DFT results

Q: What does LAK on r²SCAN geometries give for an O atom (bonded to 1 In and 2 Ga; 3.97 Å from the defect) at interstitial H (charge -1; as H on metal; nearest metals Ga at 1.6 Å, In at 2.5 Å, Ga at 2.7 Å, Ga at 2.8 Å and In at 3.5 Å) in amorphous In-Ga oxide (In:Ga = 1:2) (remark: such values missed their lab check; a learned potential made the glass; usually not the lowest form at this charge; includes a lasting rearrangement of the glass)?
A: The quadrupole coupling C_Q of ¹⁷O is 2.78 MHz.

Q: What does DFT (r2SCAN) give for an O atom (bonded to 2 Ga and 1 Zn at 1.86 to 2.02 Å) in amorphous ternary oxide containing gallium and zinc in a mole ratio of 5 to 1 (no defects, quench #5) (remark: such values missed their lab check; a learned potential made the glass; the sign means little, as η is near 1)?
A: The quadrupole coupling C_Q of ¹⁷O is -4.30 MHz and the field-gradient asymmetry η is 0.90.

Task: estimate the DFT (r2SCAN) result for an O atom (bonded to 3 In; 3.30 Å from the defect) at interstitial H (charge +1; as a hydroxyl; nearest metals In at 2.4 Å, In at 2.6 Å, In at 2.7 Å, Ga at 2.8 Å and Ga at 2.8 Å) in amorphous oxide with a metal composition of In:Ga:Zn = 4:1:1 (remark: such values missed their lab check; a learned potential made the glass; includes a lasting rearrangement of the glass; the sign means little, as η is near 1).
Answer: quadrupole coupling C_Q of ¹⁷O 5.76 MHz and field-gradient asymmetry η 1

Q: What does LAK on r²SCAN geometries give for an O atom (bonded to 3 In; 2.74 Å from the defect) at an O vacancy holding one H (charge +1; as H on metal; the missing O was bonded to 4 In; nearest metals In at 1.9 Å, In at 2.3 Å, In at 2.6 Å, In at 2.8 Å and In at 3.3 Å) in amorphous ternary oxide containing indium and gallium in a mole ratio of 3 to 1 (remark: such values missed their lab check; a learned potential made the glass)?
A: The quadrupole coupling C_Q of ¹⁷O is 4.52 MHz.

Q: What does DFT (r2SCAN) give for an O atom (bonded to 3 Ga; 3.22 Å from the defect) at interstitial H (charge -1; as H on metal; nearest metals Ga at 1.6 Å, Ga at 2.7 Å, Ga at 2.9 Å, Zn at 3.2 Å and Zn at 3.4 Å) in amorphous In-Ga-Zn oxide (In:Ga:Zn = 1:2:1) (remark: such values missed their lab check; a learned potential made the glass; usually not the lowest form at this charge)?
A: The quadrupole coupling C_Q of ¹⁷O is 5.84 MHz and the field-gradient asymmetry η is 0.61.

Q: What does DFT (r2SCAN) give for an O atom (bonded to 1 In and 2 Ga; 3.85 Å from the defect) at an O vacancy holding two H (charge 0; as two H on metals; the missing O was bonded to 4 In; nearest metals In at 2.2 Å, In at 2.2 Å, In at 2.3 Å, In at 2.4 Å and Ga at 3.7 Å) in amorphous ternary oxide containing indium and gallium in a mole ratio of 2 to 1 (remark: such values missed their lab check; a learned potential made the glass)?
A: The quadrupole coupling C_Q of ¹⁷O is 4.44 MHz and the field-gradient asymmetry η is 0.40.

Task: estimate the DFT (r2SCAN) result for an O atom (bonded to 1 Ga and 2 Zn; 3.00 Å from the defect) at an O vacancy (charge 0; the missing O was bonded to 1 Ga and 2 Zn; nearest metals Zn at 1.3 Å, Ga at 1.6 Å, Zn at 1.7 Å, Zn at 3.4 Å and Ga at 3.5 Å) in amorphous ternary oxide containing gallium and zinc in a mole ratio of 1 to 2 (remark: such values missed their lab check; a learned potential made the glass).
Answer: quadrupole coupling C_Q of ¹⁷O 5.55 MHz and field-gradient asymmetry η 0.55

Q: What does LAK on r²SCAN geometries give for an O atom (bonded to 1 In and 2 Zn; 1.42 Å from the defect) at interstitial H (charge +1; as a hydroxyl; nearest metals Zn at 2.4 Å, Zn at 2.4 Å, Zn at 2.5 Å, Zn at 2.6 Å and In at 2.6 Å) in amorphous ternary oxide containing indium and zinc in a mole ratio of 1 to 2 (remark: such values missed their lab check; a learned potential made the glass)?
A: The quadrupole coupling C_Q of ¹⁷O is 2.18 MHz.